Simulation summary

[DFT (PBEsol)] wurtzite MgO, (11-20)-oriented surface, film thickness 5.0 Å: γ_surf = 1.48 J m⁻²; vs observed: MgO (Fm-3m): mean surface energy = 1.2 J/m² (298 K)
[r2SCAN+rVV10] Y2C electride, (11-20)-oriented surface, film thickness 7.1 Å (remark: doubtful: it includes the strain energy of another functional's geometry): γ_surf = 1.48 J m⁻²
[PET-OMat-S+D3(BJ) (machine-learned potential)] willemite-II Si3N4: Hill-averaged shear modulus GH = 162.5 GPa, polycrystalline Young's modulus (Hill) = 403.5 GPa, elastic tensor component C11 = 398.8 GPa, elastic tensor component C12 = 190.7 GPa, elastic tensor component C44 = 219.1 GPa, νH = 0.241; vs observed: Si3N4 (P63/m): Poisson's ratio = 0.27 (ceramic, hot-pressed, 99-100% dense); Si3N4 (phase not stated): shear modulus = 123 GPa, Young's modulus = 310 GPa (bulk)
[DFT (PBE)] InGaTe2 [R-3m], (11-20)-oriented surface, film thickness 4.2 Å: E_vac − E_VBM = 5.14 eV
[PBE+D3(BJ)] NbMoS4 [C2/m]: E_form = -1.09 eV/atom
[PBE+D3] Ga2AlAs3 [P3m1], (11-20)-oriented surface, film thickness 6.0 Å: E_vac − E_CBM = 4.90 eV
[hybrid DFT (HSE06)] AlN [F-43m], (110) surface, 4.6 Å film: theoretical electronic band gap = 2.80 eV; vs observed: bulk AlN (zincblende, F-43m): band gap = 5.4 eV (298 K)
[HSE06@PBE] Mg3In2SiO8 [P1]: theoretical largest eigenvalue gap in the neighborhood of the Fermi level = 4.047 eV, theoretical ε(lowest unoccupied) − ε(highest occupied) = 4.047 eV